## alpha-Al₂O₃ in R-3c, substitutional nickel impurity at the aluminum site (Ni(Al)), spin-1/2 center with charge 0 and roughly C1 symmetry
DD-PBE0 on HSE06 geometries results
net unpaired spin on all aluminum atoms combined: 0.00 electrons
net unpaired spin on all nickel atoms combined: 0.91 electrons
net unpaired spin on all oxygen atoms combined: 0.09 electrons

## wurtzite AlN in P63mc, B on Al's site next to Zr on Al's site, charge -1, spin 1, about Cs symmetry
HSE06 results
remark: sensitive to the k-mesh
net unpaired spin on all aluminum atoms combined: 0.53 electrons
net unpaired spin on all boron atoms combined: 0.02 electrons
net unpaired spin on all nitrogen atoms combined: 0.48 electrons
net unpaired spin on all zirconium atoms combined: 0.97 electrons